DFT results

According to one-shot HSE06 on r2SCAN+rVV10 orbitals and geometries, a freestanding Hf0.5Zr0.5O2 membrane with (100) faces and 6 cation layers, derived from the polar oIII polymorph (Pca2_1) (polar axis c, Hf and Zr in alternate planes, with 1 × (O replaced by 2 F) on each face per 26 Å² cell) (remark: not checked against measurements; the k-mesh can miss a band edge) has an ionization energy at the positive polar face of 8.90 eV, an IP on the negative side of the polarization of 9.09 eV, an EA (positive polar face) of 3.10 eV, a P− surface electron affinity of 3.29 eV and a calculated band-gap energy (counting any surface states) of 5.80 eV.

According to rev-vdW-DF2//r2SCAN+rVV10, the reaction H2S(g) → SH* + H* (dissociative adsorption) at the two atoms of one dimer (bare Si and bare Si) on otherwise Cl-passivated Si(001)-2×1 surface (2.36 nm² cell) (remark: not checked against measurements) has an energy of adsorption before reaction, with negative values for bound states of -1.14 eV and a product energy referenced to the separated reactants of -2.56 eV.

According to r2SCAN, complex of one Si atom on an Ti site and one Ti vacancy in Ti5Si3 (pentatitanium trisilicide) [P6_3/mcm] (remark: not checked against measurements; a lower path may exist; uses lower magnetic states in which it wasn't relaxed) has an activation volume of migration along the c axis of -1.1 Å³, a ν* (Vineyard), ∥ c of 59 THz and an absolute value of the imaginary vibrational frequency at the transition state for the jump along the c axis of 3.2 THz.

At the harmonic transition-state theory on optB88-vdW//rev-vdW-DF2 level, the reaction W(Cp)* + H* → W* + CpH* on W(110) (remark: the same calculation in rev-vdW-DF2 missed its lab check on barriers; the saddle is only one stage's, and another may be higher; DFT didn't follow the whole path) shows a log₁₀(k_1/s⁻¹), forward step, per site with θ = 1 for each adsorbed reactant, T = 200 °C of -5.5, a log₁₀(k_1/s⁻¹), forward step, per site with θ = 1 for each adsorbed reactant, T = 300 °C of -2.5, a log₁₀(k_1/s⁻¹), forward step, per site with θ = 1 for each adsorbed reactant, T = 400 °C of -0.3 and a log10(k_rev/s⁻¹) at 300 °C, per site at unit coverages of 4.8.

According to ωB97M-V/C-PCM//B3LYP-D4, Si–N bond rupture upon H3PO4 attack on the silicon nitride model compound Si(NH2)F2-N(SiH3)2 in aqueous media (3 further explicit waters, etchant at 1 mol/L, associative path) (remark: this method missed its lab check; ωB97M-V's Si-N barriers are far below those from measured etch rates) has a Gibbs free energy barrier at 25 °C (largest rise from the reactants or any preceding minimum) of 40.4 kJ/mol and a log10 k (Eyring, per bond, k in s⁻¹, 25 °C, 1 M etchant) of 5.7.

At the PBE0-D3(BJ)//ωB97X-D3(BJ) level, the gas-phase dissociative ionization e⁻ + BF3(NHMe2) → BF3⁺ + HNMe2 + 2 e⁻ (remark: not checked against measurements) shows an E_th (thermochemical, 0 K) of 16.24 eV.

According to PBE0-D3(BJ)//ωB97X-D3(BJ), the gas-phase dissociative electron attachment e⁻ + SiMe(vinyl) → SiMe⁻ + C2H3 (remark: not checked against measurements) has an E_th (thermochemical, 0 K) of 2.63 eV.

According to RPA@PBEsol//r2SCAN+rVV10, HF/fluorinated β-Ga2O3(010) (F_t 2.9 nm⁻², F_br 8.7 nm⁻²) (coverage 0.73 per nm², intact) (remark: not checked against measurements; the surface is metastable, as it has a lower form) has an adsorption energy, negative when adsorption is favourable of -1.11 eV.

According to PBEsol (partly with r2SCAN force constants) + T-matrix and Boltzmann transport, aluminum on the hafnium site in baddeleyite-type hafnium dioxide (charge +1, no free-carrier scattering, averaged over directions) (remark: the same calculation in r2SCAN missed its lab check on dopants that give free carriers; the defect's scattering is probably a little low; the host's anharmonic force constants fit less well than usual; rough, as a distortion around the defect is nearly unstable) has a defect density required to reduce the lattice thermal conductivity by 10% at 300 K of 2e+19 cm^-3 and a defect density required to reduce the lattice thermal conductivity by 50% at 300 K of 3.1e+20 cm^-3.

At the LDA level, monoclinic (P21/c) ZrO2 with La on 12.5% of the cation sites and compensating vacancies on 3.12% of the O sites (clamped to the polar phase's (111) plane at +2% biaxial strain, in its own lowest orientation, one quasi-random Zr28La4O62 cell) (remark: not checked against measurements) shows a shortest axis of the pseudocubic unit cell of 5.030 Å, a length of the middle pseudocubic axis of 5.128 Å and a maximum pseudocubic lattice parameter of 5.340 Å.

At the r2SCAN+rVV10 with PBEsol's Born charges and ε∞ level, a rutile cell of 8 TiO2 formula units in which 1 Mg and 2 Sb occupy Ti sites (lowest arrangement found, stress-free, space group Imm2, the ideal rutile cell's axes a ≤ b, single domain at 0 K and fixed strain) (remark: this method missed its lab check; the cell is polar, so this may be a frozen ferroelectric's response; undoped rutile TiO2 comes out much too soft) shows a relative permittivity ε_r in the b direction from the D–E chord between ±1 MV/cm of 89.6, a change in polarization along b on applying 1 MV/cm of 7.85 μC/cm² and a b-axis energy storage density (ESD) at 1 MV/cm of 3.46 J/cm³.

According to ωB97M-V//PBE0-D3(BJ), the gas-phase reaction GaH2Me → GaHMe + H (remark: not checked against measurements) has a bond dissociation enthalpy, ΔH_298 of 336.8 kJ/mol, a reaction free energy at 298 K and 1 bar of 299 kJ/mol, a reaction free energy at 500 K and 1 bar of 273 kJ/mol and a reaction free energy at 700 K and 1 bar of 245 kJ/mol.

At the r2SCAN level, the perfect dislocation of 60° character in CdTe (cadmium telluride) [F-43m] (Burgers vector 1/2⟨110⟩, line along ⟨110⟩, glide plane (111), lowest core structure found, dipole array with cores 22 Å apart) (remark: not checked against measurements) shows a shortest Cd–Te bond at the Te dislocation core of 2.74 Å, a maximum Cd–Te bond length at the Te core of 3.04 Å and a Te–Te bond distance in the Te core of 2.82 Å.

At the r2SCAN-D4//ωB97X-D3(BJ) level, the gas-phase ligand exchange Rh(CH2CHCH2)(CO)2 + SiH2Cl2 → RhCl(CO)2 + SiH2ClCH2CHCH2 (remark: not checked against measurements) shows a 298 K reaction enthalpy of 117.3 kJ/mol.

According to scalar-relativistic CCSD(T), a pair of neutral N and Sn atoms in vacuum (lowest electronic state found, relative to the separate atoms) (remark: not checked against measurements) has an interaction energy at a separation of 0.45 Å of 992.5 eV, an interaction energy at a separation of 0.5 Å of 735.3 eV, an interaction energy at a separation of 0.6 Å of 411.6 eV, an interaction energy at a separation of 0.7 Å of 240.8 eV, an interaction energy at a separation of 0.8 Å of 146.7 eV and an interaction energy at a separation of 0.9 Å of 92.09 eV.

At the LAK + Boltzmann transport with a constant mean free path level, LaRuSi2 [P2_1/m] (r2SCAN structure, axes b < a < c) (remark: the same calculation in r2SCAN missed its lab check) shows an apparent Hall density at T = 295 K based on the magnitude of the average R_H of 3.95 ×10²² cm⁻³ and a Hall-effect mobility at 295 K per nm of carrier mean free path of 0.756 cm2/V·s.